First-principles data

| Formula | Space group | Case | Theory | Remark | Result |
|---|---|---|---|---|---|
| gallium nitride (GaN) | - | osmium at the gallium position, most stable geometry for each charge state | DFT-HSE06 | not checked against measurements | V_rel (q = 0) 3.8 Å³; slope of the defect formation energy versus biaxial strain in the (001) plane (tensile positive) for charge state 0 -124 meV/%; strain sensitivity of the defect formation energy under [100] uniaxial tensile stress, signed minimum over orientations (q = 0) -61 meV/%; rate of change of the formation energy with uniaxial-stress tensile strain along [100], q = 0, highest value over orientations -5 meV/% |
| alpha-alumina | - | germanium–silicon complex (Ge_Al–Si_Al), most stable geometry for each charge state | DD-r2SCAN | not checked against measurements | ΔV_rel (q = -2, EF = EV) 23.3 Å³; Ω_rel for q = -2 with EF at the conduction-band minimum 7.2 Å³; strain derivative of the defect formation energy, dE_f/dε, for biaxial tension in the (001) plane, q = -2, EF at the VBM -874 meV/%; rate of change of formation energy with axial tensile strain, stress applied along [100] only, charge -2, electron chemical potential at the valence band maximum -308 meV/% |
| o-hafnium oxide | Pca21 | magnesium–yttrium complex (Mg_Hf–Y_Hf), most stable geometry for each charge state | DD-r2SCAN | the pair may not be bound; not checked against measurements | ΔV_rel (q = -3, EF = EV) 10.7 Å³; Ω_rel for q = -3 with EF at the conduction-band minimum 5.3 Å³; strain derivative of the defect formation energy, dE_f/dε, for biaxial tension in the (001) plane, q = -3, EF at the VBM -189 meV/%; rate of change of formation energy with axial tensile strain, stress applied along [100] only, charge -3, electron chemical potential at the valence band maximum 2 meV/% |
| gallium arsenide (GaAs) | - | silicon–vacancy complex (Si_Ga–Vac_As), most stable geometry for each charge state | DFT-HSE06 | the pair may not be bound | ΔV_rel (q = +2, EF = EV) 4.9 Å³; Ω_rel for q = +2 with EF at the conduction-band minimum 42.4 Å³; strain derivative of the defect formation energy, dE_f/dε, for biaxial tension in the (001) plane, q = +2, EF at the VBM -25 meV/%; dE_f/dε for uniaxial stress ∥ [110] (ε > 0 in tension, q = +2, EF = E_VBM, min. over orientations) -16 meV/%; maximum strain derivative of the defect formation energy over orientations, uniaxial tension along [110], charge state +2, Fermi level at the VBM -9 meV/% |
| zinc oxide (ZnO) | - | sodium–silicon complex (Na_Zn–Si_Zn), most stable geometry for each charge state | DD-r2SCAN | not checked against measurements | ΔV_rel (q = +1, EF = EV) 2.8 Å³; Ω_rel for q = +1 with EF at the conduction-band minimum 5.3 Å³; strain derivative of the defect formation energy, dE_f/dε, for biaxial tension in the (001) plane, q = +1, EF at the VBM -68 meV/%; dE_f/dε for uniaxial stress ∥ [100] (ε > 0 in tension, q = +1, EF = E_VBM, min. over orientations) -35 meV/%; maximum strain derivative of the defect formation energy over orientations, uniaxial tension along [100], charge state +1, Fermi level at the VBM -7 meV/% |
| wurtzite AlN | P63mc | Hf on Al's site next to S on N's site, in its lowest form at each charge | DFT-HSE06 | the pair may not be bound; not checked against measurements | ΔV_rel (q = +2, EF = EV) 20.4 Å³; Ω_rel for q = +2 with EF at the conduction-band minimum 34.4 Å³; strain derivative of the defect formation energy, dE_f/dε, for biaxial tension in the (001) plane, q = +2, EF at the VBM -329 meV/%; rate of change of formation energy with axial tensile strain, stress applied along [100] only, charge +2, electron chemical potential at the valence band maximum -117 meV/% |
| gallium phosphide (GaP) | - | interstitial antimony atom, lowest-energy structure on the migration pathway | DFT-HSE06 | a rival form or path lies close; not checked against measurements | ΔV_rel (q = -1, EF = EV) 36.8 Å³; Ω_rel for q = -1 with EF at the conduction-band minimum 40.1 Å³ |
| C-type scandium oxide | - | nitrogen–nitrogen complex (N_O–N_O), most stable geometry for each charge state | DFT-HSE06 | not checked against measurements | ΔV_rel (q = +3, EF = EV) 12.0 Å³; Ω_rel for q = +3 with EF at the conduction-band minimum 15.9 Å³ |
| 4H-SiC | P63mc | N on C's site next to P on C's site, in its lowest form at each charge | DD-r2SCAN | not checked against measurements | ΔV_rel (q = +1, EF = EV) 9.5 Å³; Ω_rel for q = +1 with EF at the conduction-band minimum 10.0 Å³; strain derivative of the defect formation energy, dE_f/dε, for biaxial tension in the (001) plane, q = +1, EF at the VBM -280 meV/%; dE_f/dε for uniaxial stress ∥ [100] (ε > 0 in tension, q = +1, EF = E_VBM, min. over orientations) -122 meV/%; maximum strain derivative of the defect formation energy over orientations, uniaxial tension along [100], charge state +1, Fermi level at the VBM -93 meV/% |
| β-gallium oxide | - | magnesium–gallium complex (Mg_Ga–Ga_i), most stable geometry for each charge state | DD-r2SCAN | not checked against measurements | ΔV_rel (q = +2, EF = EV) 10.7 Å³; Ω_rel for q = +2 with EF at the conduction-band minimum 25.0 Å³; strain derivative of the defect formation energy, dE_f/dε, for biaxial tension in the (001) plane, q = +2, EF at the VBM -31 meV/%; rate of change of formation energy with axial tensile strain, stress applied along [100] only, charge +2, electron chemical potential at the valence band maximum -53 meV/% |
| alpha-quartz silica | - | carbon–gallium complex (C_Si–Ga_Si), most stable geometry for each charge state | DFT-HSE06 | not checked against measurements | V_rel (q = 0) -0.6 Å³ |
| m-zirconia | - | niobium–hydrogen complex (Nb_Zr–H_i), most stable geometry for each charge state | DD-r2SCAN | not checked against measurements | ΔV_rel (q = -1, EF = EV) 1.1 Å³; Ω_rel for q = -1 with EF at the conduction-band minimum 0.8 Å³ |
| ZrSiO4 | I41/amd | interstitial Mn, in the lowest form on its migration path | DFT-PBEsol | not checked against measurements | ΔV_rel (q = +3, EF = EV) 10.8 Å³; Ω_rel for q = +3 with EF at the conduction-band minimum 23.2 Å³ |
| vanadium disilicide (VSi2) | P6222 | hydrogen–vacancy complex (H_i–Va_V) | DFT-r2SCAN | - | defect relaxation volume (243-site supercell) 0.1 Å³; nearest defect atom–V distance 1.72 Å; distance from the H defect atom to the center of the vacant site 1.55 Å; Bader charge of the H defect atom -0.56 e |
| zircon-type hafnium silicate | - | lanthanum–vacancy complex (La_Hf–Vac_O), most stable geometry for each charge state | DD-r2SCAN | not checked against measurements | ΔV_rel (q = -1, EF = EV) 12.4 Å³; Ω_rel for q = -1 with EF at the conduction-band minimum 8.5 Å³; strain derivative of the defect formation energy, dE_f/dε, for biaxial tension in the (001) plane, q = -1, EF at the VBM -249 meV/%; dE_f/dε for uniaxial stress ∥ [100] (ε > 0 in tension, q = -1, EF = E_VBM, min. over orientations) -151 meV/%; maximum strain derivative of the defect formation energy over orientations, uniaxial tension along [100], charge state -1, Fermi level at the VBM -85 meV/% |
| Al2La | Fd-3m | oxygen–vacancy complex (O_i–Vac_Al) | DFT-r2SCAN | - | defect relaxation volume (192-site supercell) 3.7 Å³; nearest defect atom–Al distance 1.79 Å; distance from the O defect atom to the center of the vacant site 1.78 Å; Bader charge of the O defect atom -1.53 e |